Simulation summary

Q: What does r²SCAN give for CaY2Al6 (P6/mmm, no. 191)?
A: The shortest Al–Al bond length is 2.60 Å, the shortest Y–Al bond length is 3.18 Å and the shortest Ca–Al bond length is 3.19 Å.

Q: What does r²SCAN+rVV10 give for CsInThCl6 (P-31c)?
A: The density of states effective mass for electrons is 22 m_e, the NC (300 K) is 2.6e+21 cm^-3, the energy offset of the second conduction band from the first is 0.00 eV, the effective mass (holes) is 18 m_e, the mdh* is 20 m_e and the valence-band effective DOS at 300 K is 2.3e+21 cm^-3.

Task: estimate the r²SCAN+rVV10 result for Sr2CaZnN (P4/mmm, no. 123).
Answer: average interband dielectric loss factor ε″ over the 800–2500 nm band 13

Q: What does r²SCAN give for Ni9Al2As (P4/mmm, no. 123)?
A: The 3d-projected local density of states at the Fermi level per eV per nickel atom is 0.58, the 3p-projected local density of states at the Fermi level per eV per aluminum atom is 0.088, the 4s-projected local density of states at the Fermi level per eV per arsenic atom is 0.006 and the 4p-projected local density of states at the Fermi level per eV per arsenic atom is 0.12.

Q: What does r²SCAN+rVV10 give for BaBiAlS4 (P2_1/m, no. 11) (remark: elastically unstable)?
A: The ρ_calc is 4.63 g cm⁻³.

Q: What does r²SCAN give for CeCuGa3 (I4mm, no. 107)?
A: The small-sphere absorption in water over the 400–700 nm range is 13 μm²/μm³ and the small-sphere absorption in water over the 700–1350 nm range is 4.9 μm²/μm³.

Task: estimate the r²SCAN result for Zr2NiPt (Amm2, no. 38).
Answer: density of states at the Fermi level 0.46 per eV per atom

Q: What does r²SCAN give for CaMn2PN (Cmcm, no. 63)?
A: The compression modulus is 72 GPa.

Q: What does r²SCAN give for NaSrTlSn (F-43m, no. 216)?
A: The mean atomic volume is 30.3 Å3/atom.

Q: What does r²SCAN give for La3Pd2Zn4 (C2/m, no. 12)?
A: The mean atomic volume is 22.6 Å3/atom.

Task: estimate the r²SCAN result for plutonium monosilicide (PuSi) (Pnma, no. 62).
Answer: optical dielectric constant (real part, 633 nm) 8.5 and Im(ε) at 633 nm 15

Q: What does r²SCAN+rVV10 give for CsInPuSe3 (P2_1/m, no. 11)?
A: The n(Cs 5p) per atom summed over filled states is 6.0, the cesium 5p band centre (filled states only, Fermi level at zero) is -9.06 eV, the n(In 5s) per atom summed over filled states is 1.2, the indium 5s band centre (filled states only, Fermi level at zero) is -5.08 eV, the n(In 5p) per atom summed over filled states is 1.7 and the n(Pu 6d) per atom summed over filled states is 2.1.